Simulation summary

Crystal & Case & Functional & Remark & lg(r/s⁻¹) per free surface site, gas → TS, 1 Torr, 100 °C & lg(r/s⁻¹) per free surface site, gas → TS, 1 Torr, 200 °C & lg(r/s⁻¹) per free surface site, gas → TS, 1 Torr, 300 °C & lg(r/s⁻¹) per free surface site, gas → TS, 1 Torr, 400 °C & log10(k/s⁻¹) from the adsorbed state at 100 °C & log10(k/s⁻¹) from the adsorbed state at 200 °C \\
\hline
Si(100)-(2×1), with one H on each dimer atom & reaction Si-H* + HfCl4 → Si-Cl* + HfHCl3 (ligand's swap with surface hydrogen), 1.18 nm² cell & transition-state theory on rev-vdW-DF2//r²SCAN+rVV10 & not checked against measurements; the products lie above the transition state & -9.4 & -7.3 & -5.9 & -4.9 & -2.5 & 0.5 \\